Simulation summary

Within DFT-r2SCAN, the Zn vacancy next to an Al-on-Ga substitution in IGZO (InGaZnO4) (space group P2/m, No. 10) (Ga and Zn ordered in rows, charge -2, C1 symmetry, local vibrational mode: the only one found about its light atoms, mainly a stretch of O-Al) is found to have a share of the mode's kinetic energy (on an O 1.77 Å from the defect's Al) of 0.73 and a share of the mode's kinetic energy (on the defect's Al) of 0.18.
Within ωB97M-V//ωB97X-D3(BJ), the gas-phase dissociative electron attachment e⁻ + InH3(py) → InH3⁻ + pyridine (py: pyridine) (remark: not checked against measurements) is found to have a thermochemical threshold energy at 0 K of 0.29 eV.
interstitial O near the interface of amorphous Al2O3 on amorphous InGaZnO4 (0.5 Å into the amorphous InGaZnO4 from interface 1, bonded to 1 O at charge +2, bonded to 2 Ga + 1 Zn at charge -2) was studied in TASK (remark: one site in one model; one charge is only metastable; the glass itself may hold the carrier; includes a wider rearrangement of the stack; the defect moves or rebonds away from this site; not converged with the cell's size; the same calculation in HSE06 missed its lab check), where its transition level above valence band of amorphous InGaZnO4 (-1/-2) equals -0.05 eV.
MoCl5 adsorbed on amorphous TiO2 with 4.1 OH/nm² (1.46 nm² supercell, gas pressure 10 Pa) was studied in transition-state theory on optB88-vdW//r2SCAN+rVV10 (remark: not checked against measurements; includes a surface proton's move; one patch of a glass that a learned potential made), where its log10 of the equilibrium fractional coverage by the intact molecule, ignoring reactions (250 °C) equals -1.9.